DFT results

SrCd2P2 (space group P-3m1) by hybrid DFT (HSE06) => valence-band N_v*K* at the HSE06 level 1.1, smallest principal hole effective mass (HSE06) 0.41 m₀, maximum effective mass of holes over all directions with the HSE06 hybrid functional 0.68 m₀, minimum same-k energy spacing between the topmost valence band and the next near the valence band maximum in HSE06 0.04 eV, assured N_v*K* for holes (HSE06) 1.1, assured HSE06 hole DOS effective mass 0.51 m₀
CuInTeS (space group I212121) by hybrid DFT (HSE06) => valence-band N_v*K* at the HSE06 level 0.8, smallest principal hole effective mass (HSE06) 0.26 m₀, maximum effective mass of holes over all directions with the HSE06 hybrid functional 0.78 m₀, minimum same-k energy spacing between the topmost valence band and the next near the valence band maximum in HSE06 0.12 eV, assured N_v*K* for holes (HSE06) 0.8, assured HSE06 hole DOS effective mass 0.35 m₀